* cubic diamond (C), mercury substitutional, charge -1, spin 1/2, about C3v symmetry, nucleus: C with 3 C at 1.48 to 1.51 Å and 1 Hg at 1.92 Å, 3.12 Å from the atom with the most spin, mean of 3 alike: r2SCAN on HSE06 geometries local spin population from Voronoi analysis 0.046 electrons
* α-PbO2-type TiO2 with 2 Mg for Ti and 4 Sb for Ti in 12 formula units, lowest arrangement found, stress-free, space group P1: r2SCAN+rVV10 (remark: not checked against measurements; the α-PbO2-type cell's phonons weren't tested) average length of the bonds to titanium 1.935 Å, ECN of Ti 5.3, average length of the bonds to magnesium 2.062 Å, ECN of Mg 5.9, average length of the bonds to antimony 1.983 Å, ECN of Sb 6
* a-InZnO (In:Zn = 1:5), Zn atom (bonded to 4 O; 3.62 Å from the defect) at an O vacancy with one H 4.0 Å away (charge -1; as H on metal; the missing O was bonded to 4 Zn; the metals nearest to the vacant site are In at 1.9 Å, Zn at 2.0 Å, Zn at 2.0 Å, Zn at 2.0 Å and In at 3.2 Å): DFT (r2SCAN) (remark: not checked against measurements; a learned potential made the glass; it may ionize in a larger cell; metals trap two of the electrons, and in HSE06 such forms are almost never as stable as charge +1; without the cell's charged background, about 0.2 eV higher per unit of positive charge; with the core hole its sign may differ) Zn 1s binding energy shift in the initial-state approximation, relative to the Zn mean in the pristine film 0.04 eV, initial-state ΔBE(Zn 1s) vs. the same atom without the defect 0.12 eV
* clean (110) surface of tungsten, C atom (in C5H5; bonded to H and 2 C, and to 2 W of the surface) of the adsorbed product of the step CoCp2 → Co(C5H5)* + C5H5*, adsorbed at an areal density of 0.88/nm²: PBEsol ΔSCF on r2SCAN+rVV10 geometries (remark: not checked against measurements; the product may have lower forms) shift in C 1s core ionisation energy (binding energy plus adsorbate-free surface work function) relative to carbon attached to 4 H in CH<sub>4</sub> gas -1.51 eV
* a single Fe adatom at a B step (with a triangular microfacet) of Pd(111): DFT (PBEsol) (remark: the same calculation in r2SCAN+rVV10 missed its lab check on metal adatoms; the adatom is metastable, as it's lower once it enters or rearranges the surface; the program warned about an electronic state) ΔE<sub>ads</sub> at the bottom of the step, from the free atom (negative for exothermic adsorption) -5.429 eV
* SiCl<sub>4</sub> adsorbate on Si-terminated TaSi<sub>2</sub>(10-12) bearing 7.9 Cl atoms nm⁻², simulation cell of 1.53 nm² in the surface plane: r2SCAN+rVV10//rev-vdW-DF2 (remark: the same calculation in rev-vdW-DF2 missed its lab check on clean surfaces; the surface itself rearranges; the layer rearranges into a lower form than its reference; may include a further rebuilding of the surface) adsorbate binding energy (negative = attractive) -0.38 eV, adsorption energy relative to that on the clean surface (positive = destabilized) 0.04 eV
* 4H-SiC, interstitial platinum atom, 4H polytype, charge -1, spin 1/2, about C1 symmetry, nucleus: Si with 4 C at 1.79 to 1.90 Å, 2.75 Å from the atom with the most spin: DD-PBE0 on HSE06 geometries (remark: the isotropic part lacks core polarization) A<sub>iso</sub>(²⁹Si) -42.1 MHz, A<sub>dip</sub>(²⁹Si) (A∥ = A<sub>iso</sub> + 2A_dip) -0.74 MHz
* SiH<sub>3</sub>SiH<sub>2</sub>SiH<sub>2</sub> adsorbed on (100)-oriented CoSi with Co/Si termination after predeposition of 13.7 Si atoms/nm², simulation cell of 1.17 nm² in the surface plane: RPBE//rev-vdW-DF2 (remark: the same calculation in rev-vdW-DF2 missed its lab check on clean surfaces) energy of formation from SiH<sub>4</sub>(g) and H<sub>2</sub>(g) -0.26 eV
* OH/H-terminated AlN(10-10) (one OH on each surface Al, one H on each surface N), band of the N-H stretch of weakly hydrogen-bonded NH bonded to three Al (the higher in wavenumber of 2 such; one mode per cell) at the reacting site after the step O-H* + MoO2Cl2 → O-MoO2Cl* + HCl, lateral cell size 0.9 nm²: DFT (PBEsol) (remark: the product may have lower forms) harmonic frequency ω 3266 1/cm
* zircon-type HfSiO<sub>4</sub>, interstitial hydrogen atom paired with a boron-for-silicon substitution, charge +1, spin 1/2, about C1 symmetry, nucleus: O with 1 Si at 1.63 Å and 2 Hf at 2.09 to 2.33 Å, 2.87 Å from the atom with the most spin: hybrid DFT (HSE06) ¹⁷O A<sub>iso</sub> -3.51 MHz, ¹⁷O anisotropic hfi parameter (A∥ − a)/2 -3.28 MHz, local spin population from Voronoi analysis 0.017 electrons, s-projected spin magnetization within the atom's PAW sphere 0.001 electrons, PAW-sphere p spin population of the atom 0.015 electrons
* sapphire (Al<sub>2</sub>O<sub>3</sub>), magnesium-for-aluminum substitution paired with a hafnium-for-aluminum substitution, lowest-energy configuration for each charge state: DFT (r2SCAN) (remark: not checked against measurements) relaxation volume for q = -1, E<sub>F</sub> at the VBM 16.0 Å^3, V<sub>rel</sub> (q = -1, E<sub>F</sub> = CBM) 8.0 Å^3
* hydroxylated HfO<sub>2</sub>(-111) of the monoclinic phase, with 2.3 terminal and 2.3 bridging OH groups per nm², reaction O-H* + SiH2(NHtBu)2 → O-SiH2(NHtBu)* + tBuNH2 (first ligand exchange), periodic cell with a 1.31 nm² cross section: r2SCAN+rVV10 highest occupied level of the slab relative to the vacuum level before the reaction -7.02 eV, slab LUMO energy relative to vacuum before the reaction step -2.18 eV, top of the slab's occupied states referenced to vacuum after the step once any gaseous product has left -6.20 eV, energy of the slab's lowest unoccupied state relative to the vacuum level after reaction and removal of any gas-phase product -1.60 eV